Simulation summary

At the PET-OMat-S (machine-learned potential) level, CuBS2 (R3m) shows an energy of formation of -0.12 eV/atom. According to SevenNet-l3i5+D3(BJ) (machine-learned potential), In6TeSSe4 (Cm) has an energy of formation of -0.47 eV/atom. According to DFT-PBEsol, KZnAs (P63mc) has an energy of formation of -0.35 eV/atom. According to DFT-PBE, Tl2ZnZrS4 (C2/m) has an energy of formation of -0.85 eV/atom. According to MACE-MPA-0+D3(BJ) (machine-learned potential), In5P2As2Sb (R3m) has an energy of formation of -0.13 eV/atom. At the revTPSS level, Sn4S5Se3 (Pm) (Pm order with 54% unlike pairs) (remark: doubtful: it includes the strain energy of another functional's geometry) shows an energy of formation of -0.43 eV/atom. In experiments on GaP (F-43m), the formation enthalpy is -103.8 kJ/mol (from red phosphorus). At the DFT-PBE level, GaP shows an energy of formation of -0.41 eV/atom. According to MACE-MPA-0 (machine-learned potential), ordered Sn0.25Ge0.5Si0.25O2 (Cmmm) has an energy of formation of -1.99 eV/atom. According to DFT-PBEsol, ZrPtSi (P4222) has an energy of formation of -0.54 eV/atom. According to DFT-PBE, WMoO6 (P4/mmm) (remark: doubtful: it includes the strain energy of another functional's geometry) has an energy of formation of -1.98 eV/atom. According to SCAN, BaCaHf2O6 (P4mm) (remark: doubtful: it includes the strain energy of another functional's geometry) has an energy of formation of -3.67 eV/atom. According to PBE+U, PdCrO3 (C2/c) has an energy of formation of -1.31 eV/atom. According to vdW-DF-cx, ordered Mg0.5Zn0.5Se (P3m1) has an energy of formation of -0.94 eV/atom. According to DFT-PBEsol, TaWMoN3 (R3) has an energy of formation of -0.74 eV/atom. According to PET-OMat-S (machine-learned potential), PtGe2 (Pnnm) has an energy of formation of -0.35 eV/atom. According to LAK, TiWIrCu (P4mm) (remark: doubtful: it includes the strain energy of another functional's geometry) has an energy of formation of -0.10 eV/atom. According to revTPSS, Y3AlO6 (R3) (remark: doubtful: it includes the strain energy of another functional's geometry) has an energy of formation of -3.39 eV/atom. At the DFT-PBEsol level, PtNi4 (C2/m) (spin-polarized, FM) shows an energy of formation of -0.02 eV/atom. At the MACE-MPA-0+D3(BJ) (machine-learned potential) level, GaAlO3 (R32) (ordered R32 structure with 71% unlike-atom pairs) shows an energy of formation of -2.66 eV/atom. According to MACE-MPA-0 (machine-learned potential), Pb2ZnS3 (I4/mmm) has an energy of formation of -0.48 eV/atom. According to DFT (r2SCAN), SnC3O8 (C2/m) (remark: doubtful: it includes the strain energy of another functional's geometry) has an energy of formation of 0.19 eV/atom. According to DFT-PBE, ScRuFe2O6 (R3) has an energy of formation of -1.68 eV/atom. At the DFT (r2SCAN) level, MgIn2GeO6 (P-6m2) (remark: doubtful: it includes the strain energy of another functional's geometry) shows an energy of formation of -1.93 eV/atom. According to SevenNet-l3i5 (machine-learned potential), ordered Rb0.5K0.5CaF3 (Fm-3m) has an energy of formation of -3.50 eV/atom.